{"formula": "Mg2Zn2S3Te", "sg": "P3m1", "case": "pressure: 2 GPa", "xc": "SCAN+rVV10", "theoretical VBM–CBM gap [eV]": 0.59}
{"formula": "GaAlNP", "sg": "R3m", "case": "pressure: 2 GPa", "xc": "sX-LDA", "theoretical VBM–CBM gap [eV]": 0.00}
{"formula": "HgCdSSe", "sg": "P6_3mc", "case": "same cell size and shape as HgZnSSe", "xc": "HSE06", "theoretical VBM–CBM gap [eV]": 0.92}
{"formula": "Ag2CdSiSTe3", "sg": "Cm", "xc": "r2SCAN", "theoretical VBM–CBM gap [eV]": 0.68}